Calculated properties

| compound | case | functional | remark | ⁶⁹Ga isotropic hyperfine coupling constant [MHz] | smallest-magnitude ⁶⁹Ga A-tensor principal value [MHz] | ⁶⁹Ga hyperfine principal value (intermediate in magnitude) [MHz] | largest-magnitude principal value of the ⁶⁹Ga hyperfine tensor [MHz] |
|---|---|---|---|---|---|---|---|
| amorphous Ga-Zn oxide (Ga:Zn = 5:1) | Ga atom (neighbours O at 1.85, 1.85, 1.86 and 1.87 Å; nearest metal Ga at 3.06 Å; 4.67 Å from the defect) at an O vacancy with one H 2.3 Å away (charge 0; as H on metal; the missing O was bonded to 3 Ga; the metals nearest to the vacant site are Ga at 1.8 Å, Ga at 2.0 Å, Ga at 2.2 Å, Ga at 3.1 Å and Zn at 3.4 Å) | HSE06 on r²SCAN geometries | not checked against measurements; a learned potential made the glass; this method's Ga and In couplings were 30 to 70% too small in two measured radicals; the isotropic part lacks core polarization; this form is never the stable one in HSE06 | 49.3 | 46.9 | 47.4 | 53.5 |
| a-In-Ga-O (cation ratio In:Ga = 2:1) | Ga atom (neighbours O at 1.81, 1.89 and 1.90 Å; H at 1.61 Å; nearest metal In at 3.02 Å; 1.61 Å from the defect) at an O vacancy holding one H (charge 0; as H on metal; the missing O was bonded to 2 In and 2 Ga; nearest metals In at 1.8 Å, Ga at 2.1 Å, In at 2.5 Å, Ga at 2.9 Å and In at 3.0 Å) | DFT-r2SCAN | not checked against measurements; a learned potential made the glass; it may ionize in a larger cell; this method's Ga and In couplings were 30 to 70% too small in two measured radicals; the isotropic part lacks core polarization; this form is never the stable one in HSE06 | 326 | 306 | 308 | 365 |
| amorphous Ga2O3 | Ga atom (neighbours O at 1.93, 1.94, 1.95 and 2.09 Å; nearest metal Ga at 2.97 Å; 1.82 Å from the defect) with the most spin in its sphere at an O vacancy holding one H (charge 0; as H on metal; the missing O was bonded to 3 Ga; nearest metals Ga at 1.6 Å, Ga at 1.8 Å, Ga at 2.3 Å, Ga at 3.3 Å and Ga at 3.7 Å) | HSE06 on r²SCAN geometries | not checked against measurements; a learned potential made the glass; this method's Ga and In couplings were 30 to 70% too small in two measured radicals; the isotropic part lacks core polarization; this form is never the stable one in HSE06 | 2983 | 2920 | 2922 | 3106 |
| amorphous In-Ga-Zn-O (In:Ga:Zn = 2:3:1) | Ga atom (neighbours O at 1.84, 1.87 and 1.98 Å; nearest metal Zn at 2.62 Å; 2.44 Å from the defect) with the most spin in its sphere at an O vacancy holding one H (charge 0; as H on metal; the missing O was bonded to 3 In; nearest metals In at 2.0 Å, In at 2.1 Å, Ga at 2.4 Å, In at 2.6 Å and Ga at 3.1 Å) | DFT-r2SCAN | not checked against measurements; a learned potential made the glass; it may ionize in a larger cell; this method's Ga and In couplings were 30 to 70% too small in two measured radicals; the isotropic part lacks core polarization; this form is never the stable one in HSE06 | 2753 | 2679 | 2681 | 2898 |
| amorphous Ga-Zn oxide (Ga:Zn = 2:1) | Ga atom (neighbours O at 1.85, 1.87, 1.91 and 2.20 Å; nearest metal Ga at 2.82 Å; 4.17 Å from the defect) at an O vacancy holding one H (charge 0; as H on metal; the missing O was bonded to 2 Ga and 1 Zn; nearest metals Ga at 1.6 Å, Zn at 1.8 Å, Ga at 3.0 Å, Zn at 3.3 Å and Ga at 3.4 Å) | LAK on r²SCAN geometries | not checked against measurements; a learned potential made the glass; the isotropic part lacks core polarization; this form is never the stable one in HSE06 | 785 | 744 | 747 | 864 |
| amorphous In-Ga-Zn-O (In:Ga:Zn = 1:3:2) | Ga atom (neighbours O at 1.82, 1.83, 1.85 and 1.89 Å; nearest metal In at 3.01 Å; 4.78 Å from the defect) at an O vacancy holding one H (charge 0; as H on metal; the missing O was bonded to 1 In and 2 Ga; nearest metals Ga at 1.8 Å, Ga at 2.0 Å, In at 2.4 Å, Zn at 3.3 Å and In at 3.6 Å) | LAK on r²SCAN geometries | not checked against measurements; a learned potential made the glass; the isotropic part lacks core polarization; this form is never the stable one in HSE06 | 33.8 | 32.0 | 33.2 | 36.1 |
| amorphous In-Ga-Zn-O (In:Ga:Zn = 1:3:6) | Ga atom (neighbours O at 1.86, 1.90, 1.91 and 2.17 Å; nearest metal Zn at 2.82 Å; 1.83 Å from the defect) at an O vacancy with one H 2.4 Å away (charge 0; as H on metal; the missing O was bonded to 1 Ga and 2 Zn; the metals nearest to the vacant site are Zn at 1.6 Å, Ga at 1.8 Å, Ga at 2.7 Å, Zn at 2.9 Å and Zn at 3.4 Å) | HSE06 on r²SCAN geometries | not checked against measurements; a learned potential made the glass; this method's Ga and In couplings were 30 to 70% too small in two measured radicals; the isotropic part lacks core polarization; this form is never the stable one in HSE06 | 1101 | 1060 | 1062 | 1182 |
| amorphous In-Ga-Zn oxide (In:Ga:Zn = 1:2:1) | Ga atom (neighbours O at 1.84, 1.89 and 2.14 Å; H at 1.99 Å; nearest metal Zn at 2.73 Å; 1.87 Å from the defect) with the most spin in its sphere at an O vacancy holding one H (charge 0; as H on metal; the missing O was bonded to 2 Ga and 1 Zn; nearest metals Ga at 1.7 Å, Ga at 1.9 Å, Zn at 2.6 Å, Ga at 3.0 Å and Ga at 3.2 Å) | LAK on r²SCAN geometries | not checked against measurements; a learned potential made the glass; it may ionize in a larger cell; the isotropic part lacks core polarization; this form is never the stable one in HSE06 | 3713 | 3643 | 3645 | 3851 |